Simulation summary

SrLa4Cd2 (space group I4/mmm)
functional: r2SCAN meta-GGA
volume: 34.2 Å³/atom

LaMgSiAs (space group P-3m1)
functional: DFT (PBEsol)
net moment: 0.00 μB/atom